DFT results

DFT (r2SCAN) predicts that AuPd6Sn2 (space group C2/m) has a DOS at the Fermi level (SOC included) of 0.35 per eV per atom.
DFT (r2SCAN) gives AlLa2Pt4Sn3 (space group P-4m2) a reflectance (λ = 450 nm) of 39 %, a reflectance (λ = 550 nm) of 47 %, a reflectance (λ = 633 nm) of 45 % and a reflectance (λ = 650 nm) of 47 %.
DFT (r2SCAN) gives ThNi2Sn2 (space group P4/nmm) an unscreened free-carrier plasma energy ħω_p of 4.21 eV, a minimum principal-axis bare plasma energy ħω_p,min of 3.78 eV, a lowest plasmon excitation energy of 14.86 eV, a Q_LSP (−ε′/ε″) at 633 nm of 0.01, a solar absorptance α_s (opaque) of 47 % and a visible light transmission (VLT) through a 10 nm film of 31 %.
r2SCAN+U gives K2NpO6Ta (space group Fm-3m) an absolute local spin moment on Np including SOC of 1.70 Bohr magnetons.
DFT (r2SCAN) gives LaPdPtSi (space group P4/nmm) a La 5d partial density of states at the Fermi level per eV per La atom of 0.52, a La 4f partial density of states at the Fermi level per eV per La atom of 0.075, a Pd 4d partial density of states at the Fermi level per eV per Pd atom of 0.30, a Pt 5d partial density of states at the Fermi level per eV per Pt atom of 0.15 and a Si 3p partial density of states at the Fermi level per eV per Si atom of 0.48.
DFT (r2SCAN) predicts that PuCoGa (space group P-62m) has a Ga 4s PDOS per atom integrated over occupied states of 1.0, a band center ε_4s − E_F of occupied Ga states of -6.61 eV, a Ga 4p PDOS per atom integrated over occupied states of 2.0 and a band center ε_4p − E_F of occupied Ga states of -2.77 eV.
DFT (r2SCAN) predicts that C3EuNa3O9 (space group Ama2) has a single-crystal elastic constant C44 of 33.7 GPa, a single-crystal elastic constant C55 of 27.2 GPa and a single-crystal elastic constant C66 of 26.7 GPa.
DFT (r2SCAN) predicts that F10PuRb4 (space group P4/m) has an absolute local spin moment on Pu including SOC of 2.62 Bohr magnetons and a net spin moment μ_S from a spin-orbit calculation of 1.86 μB per formula unit.
r2SCAN+rVV10 gives Cs2LaCeSe4 (space group P-3m1) an atomic volume of 35.2 Å³/atom.
DFT (r2SCAN) predicts that Hf4MoPd (space group P4/mmm) has a formation energy of -0.21 eV/atom.
DFT (r2SCAN) predicts that Sc2Pd3In (space group P-3m1) has a Sc 3d PDOS per atom integrated over occupied states of 1.7, a band center ε_3d − E_F of occupied Sc states of -2.51 eV, a Pd 4d PDOS per atom integrated over occupied states of 9.3, a band center ε_4d − E_F of occupied Pd states of -3.50 eV, an In 5s PDOS per atom integrated over occupied states of 1.2 and a band center ε_5s − E_F of occupied In states of -6.24 eV.
r2SCAN+U shifted to the HSE06 gap gives F10Mn3Rb4 (space group I4/mmm) a photon energy at which the direct absorption coefficient reaches 1 μm⁻¹ of 6.71 eV, a calculated absorption threshold measured from the band-gap energy of 1.51 eV, a photon energy at which the direct absorption coefficient reaches 10 μm⁻¹ of 7.74 eV, an α_direct at λ = 589 nm of 0.00 per μm and an ideal solar conversion efficiency of a 0.5 micron thick PV cell without phonon-assisted absorption of 0.0 %.